MgYPd2 (Fm-3m, cubic) (on the lattice of MgYAu2) was studied in HSE06, where its N(E) within ~0.2 eV of E_F equals 0.368 states/eV per atom and its mean carrier speed at the Fermi energy equals 9.492 10⁵ m/s.
CaAg2 (Imma, orthorhombic) (+3% biaxial strain in the (010) plane, other dimensions held) was studied in r²SCAN, where its N(E) within ~0.2 eV of E_F equals 0.363 states/eV per atom, its strain energy per atom equals 18.10 meV per atom and its mean in-plane normal stress in the tension-positive convention equals 3.844 GPa.
Within vdW-DF3-opt2, Y2AuPd (Fm-3m) (on the lattice of Y2RhPd) is found to have a N(E) within ~0.2 eV of E_F of 0.716 states/eV per atom and a mean carrier speed at the Fermi energy of 5.130 10⁵ m/s.
AuSnBi (P3m1, trigonal) was studied in HSE06, where its N(E) within ~0.2 eV of E_F equals 0.409 states/eV per atom and its mean carrier speed at the Fermi energy equals 11.35 10⁵ m/s.
Y2PdAuAl4 (Amm2, orthorhombic) was studied in r²SCAN, where its N(E) within ~0.2 eV of E_F equals 0.239 states/eV per atom.
Within r2SCAN+SOC, LaInZnSn (Pmmm) is found to have a N(E) within ~0.2 eV of E_F of 0.447 states/eV per atom.
Within HSE06, TiMo5Ge2 (P-4m2, tetragonal) is found to have a N(E) within ~0.2 eV of E_F of 0.372 states/eV per atom.
FeCu2Sn4 (I4/mmm, tetragonal) was studied in r2SCAN+rVV10, where its N(E) within ~0.2 eV of E_F equals 0.379 states/eV per atom.
Y3Co2Ga (P4/mmm, tetragonal) was studied in HSE03, where its N(E) within ~0.2 eV of E_F equals 0.476 states/eV per atom and its maximum spin magnetic moment on a single atom equals 1.699 μ_B.
Within r²SCAN, Ni2In2SnSb (P-4m2, tetragonal) is found to have a N(E) within ~0.2 eV of E_F of 0.410 states/eV per atom, a free-carrier plasma energy averaged over all directions of 4.860 eV, a ħω_p,ab of 5.192 eV, a free-carrier plasma energy in the c direction of 4.116 eV, a mean ρ_0 × λ over crystal directions of 14.87 10⁻¹⁶ Ω m² and an ab-plane ρ × λ of 13.40 10⁻¹⁶ Ω m².
Within r²SCAN, ScLaAl2Si2 (P-3m1) is found to have a N(E) within ~0.2 eV of E_F of 0.301 states/eV per atom, a free-carrier plasma energy averaged over all directions of 2.945 eV, a free-carrier plasma energy in the c direction of 2.482 eV, a mean ρ_0 × λ over crystal directions of 28.67 10⁻¹⁶ Ω m², an ab-plane ρ × λ of 25.30 10⁻¹⁶ Ω m² and a c-axis resistivity scaling figure of merit (ρ_0λ) of 39.07 10⁻¹⁶ Ω m².
Within HSE06, VRh3Ga2 (P4/mmm, tetragonal) is found to have a N(E) within ~0.2 eV of E_F of 0.321 states/eV per atom.
Within TM, LuAuSi (P63/mmc) (on the lattice of LaAuSi) is found to have a N(E) within ~0.2 eV of E_F of 0.434 states/eV per atom.
TaW3Ag2 (Cmmm, orthorhombic) was studied in HISS, where its N(E) within ~0.2 eV of E_F equals 0.484 states/eV per atom.
Cs2KAgF6 (Fm-3m) was studied in SCAN (remark: doubtful: a missing or small moment may come from starting with too little spin, or none), where its N(E) within ~0.2 eV of E_F equals 1.047 states/eV per atom.
Within TASK, NbRu2 (I4/mmm, tetragonal) (on the lattice of MoRu2) is found to have a N(E) within ~0.2 eV of E_F of 0.808 states/eV per atom and a mean carrier speed at the Fermi energy of 4.523 10⁵ m/s.